Calculated properties

formula & space group & system & lab value & functional & remark & result \\
\hline
cubic titanium mononitride & Fm$\bar{3}$m, no. 225 & (332) slab, unreconstructed stepped surface with N-terminated (111) terraces, edge termination ranked second in stability by PBEsol at midpoint chemical potentials, minimum coordination number 2 (on N), N-enriched by 0.33 atoms per period vs. bulk and terraces & - & LDA on rescaled PBEsol geometries & not checked against measurements; may include a rearrangement that the flat terrace's cell can't make & surface energy per unit area (chemical potentials midway between the pure elements' limits) 5.06 J/m² \\
free-standing HfO$_2$ slab (parent phase: antipolar orthorhombic Pbca, orientation: (010), cation layers: 6) & - & planes indexed using lattice constants 10.0, 5.2, 5.0 Å, after adsorption of 5 H$_2$O on each face of the 50 Å² cell & - & r2SCAN on r2SCAN+rVV10 geometries & the same calculation in r2SCAN+rVV10 missed its lab check & surface energy per unit area (mean of both faces, relative to the crystal and free H2O at 0 K) -0.30 J/m²; adsorption energy per H$_2$O relative to the bare film (negative if favorable) -1.413 eV \\
substrate-free Hf$_{0.5}$Zr$_{0.5}$O$_2$ film 8 cation layers thick, cut parallel to the (111) plane of the monoclinic P21/c crystal & - & alternating planes of hafnium and zirconium, uptake of 4 H$_2$O per 49 Å² cell on each face & - & PBEsol on r2SCAN+rVV10 geometries & the same calculation in r2SCAN+rVV10 missed its lab check & surface energy per unit area (mean of both faces, relative to the crystal and free H2O at 0 K) -0.24 J/m²; adsorption energy per H$_2$O relative to the bare film (negative if favorable) -1.204 eV \\
substrate-free ZrO$_2$ film 6 cation layers thick, cut parallel to the (110) plane of the tetragonal P42/nmc crystal & - & planes indexed using lattice constants 3.6, 3.6, 5.2 Å, after adsorption of 4 H$_2$O on each face of the 26 Å² cell & - & LDA on r2SCAN+rVV10 geometries & the same calculation in r2SCAN+rVV10 missed its lab check & surface energy per unit area (mean of both faces, relative to the crystal and free H2O at 0 K) -1.84 J/m²; adsorption energy per H$_2$O relative to the bare film (negative if favorable) -1.650 eV \\
TiSi & Pnma & (110) surface, outer planes as cut: Ti/Ti/Si/Si at depths of 0.0/0.5/0.9/1.2 Å, axes: 6.5 × 3.6 × 5.0 Å & - & rev-vdW-DF2 & not checked against measurements & surface energy per unit area (at mid-range chemical potentials) 2.56 J/m²; surface energy per unit area (Si-poor limit) 2.46 J/m²; surface energy per unit area (Si-rich limit) 2.65 J/m² \\
free-standing SnO$_2$ in the rutile structure (P42/mnm, (101) slab, thickness = 6 cation layers) & - & in-plane lattice constants optimized, areas taken before relaxation, unpassivated & - & LDA on r2SCAN+rVV10 geometries & not checked against measurements & surface energy per unit area (mean of both faces) 1.74 J/m²; relative energy E$_{rel}$ (bulk P42/mnm rutile = 0) 491.2 meV per cation; abs. face-to-face vacuum-level offset 0.00 eV \\
unsupported (100) thin film of brookite-phase TiO$_2$ with 8 cation layers & - & bare slab, Miller indices for a 9.2 × 5.4 × 5.1 Å cell & - & r2SCAN on r2SCAN+rVV10 geometries & not checked against measurements & surface energy per unit area (mean of both faces) 1.15 J/m²; abs. face-to-face vacuum-level offset 0.02 eV \\
cobalt disilicide & - & (335) slab, fluorite structure, unreconstructed, stoichiometric, vicinal to (111), terraces terminated by a complete Si-Co-Si trilayer, second most stable edge termination in PBEsol at mid-range chemical potentials, lowest-coordinated atom 5-fold Si & - & RPBE on rescaled PBEsol geometries & not checked against measurements & surface energy per unit area 1.64 J/m² \\
cubic nickel monoaluminide & Pm$\bar{3}$m, no. 221 & (210) slab, unreconstructed, vicinal to (110), second most stable step-edge termination (PBEsol, mid-range chemical potentials), lowest-coordinated atom 8-fold Ni, deficit of 0.5 Al atoms per period relative to bulk plus terraces & - & RPBE on rescaled PBEsol geometries & not checked against measurements & surface energy per unit area (chemical potentials midway between the pure elements' limits) 1.99 J/m² \\
hexagonal Al$_5$W & P6$_3$22, no. 182 & (10$\bar{1}$1) slab, outer planes as cut: Al/W/Al/Al at depths of 0.0/0.3/0.6/1.0 Å & - & rev-vdW-DF2 & not checked against measurements & surface energy per unit area (at mid-range chemical potentials) 2.11 J/m²; surface energy per unit area (Al-poor limit) 2.12 J/m²; surface energy per unit area (Al-rich limit) 2.10 J/m² \\
10-cation-layer free-standing (11$\bar{2}$0) slab of hexagonal wurtzite ZnO (P63mc) & - & biaxial strain ε = -2%, bare surfaces & - & r2SCAN on r2SCAN+rVV10 geometries & not checked against measurements & surface energy per unit area (mean of both faces, relative to the equally strained crystal) 1.23 J/m²; energy relative to the bulk wurtzite (P63mc) phase without strain 228.1 meV per cation; energy of the equally strained crystal that it was cut from relative to the bulk wurtzite (P63mc) phase without strain 13.4 meV per cation; abs. face-to-face vacuum-level offset 0.02 eV \\
orthorhombic zirconium disilicide & Cmcm, no. 63 & (011) slab, outer planes as cut: Si2/Zr/Si/Si at depths of 0.0/0.5/0.7/1.1 Å, axes: 3.7 × 14.8 × 3.7 Å & - & r2SCAN+rVV10//rev-vdW-DF2 & not checked against measurements; the surface reconstructs far from this termination & surface energy per unit area (at mid-range chemical potentials) 1.80 J/m² \\
free-standing (110) film of 5 cation layers cut from zinc blende (F-43m) GaN & - & bare slab, Miller indices for a 4.5 × 4.5 × 4.5 Å cell & - & HSE06 on r2SCAN+rVV10 geometries & not checked against measurements & surface energy per unit area (mean of both faces) 1.94 J/m²; E − E$_{bulk}$(wurtzite, P63mc) 710.9 meV per cation; energy of the crystal that it was cut from relative to the bulk wurtzite (P63mc) phase 18.1 meV per cation; abs. face-to-face vacuum-level offset 0.00 eV \\
cubic aluminum & Fm$\bar{3}$m, no. 225 & (301) slab, miscut from (100), without reconstruction & Al (fcc, Fm-3m): mean surface energy 1.085 J/m² (polycrystal) & RPBE on rescaled PBEsol geometries & not checked against measurements & surface energy per unit area 0.94 J/m² \\
tetragonal vanadium trialuminide & I4/mmm, no. 139 & (101) slab, outer planes as cut: V/Al/Al/Al at depths of 0.0/0.9/1.7/2.6 Å, axes: 3.8 × 3.8 × 8.3 Å & - & r2SCAN+rVV10//rev-vdW-DF2 & not checked against measurements & surface energy per unit area (at mid-range chemical potentials) 2.91 J/m² \\
cubic platinum & Fm$\bar{3}$m, no. 225 & (557) slab, miscut from (111), without reconstruction & Pt (Fm-3m): mean surface energy 2.28 J/m² (polycrystal) & PBEsol & not checked against measurements & surface energy per unit area 1.97 J/m² \\